Within r²SCAN+rVV10, monoclinic lead orthovanadate [#15] is found to have a formation energy of -2.10 eV/atom. Experimentally, Pb3V2O8 (P21/c) has a formation enthalpy of -2374 kJ/mol, or -1.893 eV/atom (298 K).